* bare Pt(111), surface Pt atom (bonded to 9 Pt, and to F of the adsorbate; 0.1 Å above the adsorbate-free surface's top heavy atom; one of 2 alike) beside reacted NF3 (split into FN (on Pt) and 2 × F (on Pt)), coverage 0.94 per nm²: PBEsol ΔSCF on r2SCAN+rVV10 geometries (remark: its lab check passed, but had no case like this; other products may be lower) E<sub>B</sub>(Pt 4f7/2) (E<sub>F</sub> = 0, calibrated to one experimental line) 71.42 eV, binding energy offset of the platinum 4f7/2 photoemission peak from the substrate's own peak 0.36 eV